Calculated properties

gaseous LiI | PBE0-D3(BJ) | d(Li-I), centre to ligand 2.391 Å | central Li atomic charge from intrinsic atomic orbitals 0.82 e | Bader charge of the central Li atom 0.91 e